amorphous InGaZnO4, O atom (bonded to 3 Ga; 3.66 Å from the defect) at an O vacancy holding two H (charge +2; as one H on metal and a hydroxyl; the missing O was bonded to 2 In and 1 Ga; nearest metals Ga at 1.8 Å, In at 2.1 Å, In at 3.0 Å, Ga at 3.7 Å and Ga at 3.7 Å); r²SCAN (remark: not checked against measurements; a learned potential made the glass; without the cell's charged background, about 0.2 eV higher per unit of positive charge; with the core hole its sign may differ); initial-state chemical shift of the O 1s binding energy from its mean in the defect-free film: 0.73 eV; O 1s binding energy shift in the initial-state approximation, relative to the same atom without the defect: -0.01 eV